DFT results

Crystal, Symmetry, Method, Mean electron effective mass [electron masses]
triclinic ZrC5H5Br3, P-1, r2SCAN+rVV10, 18.00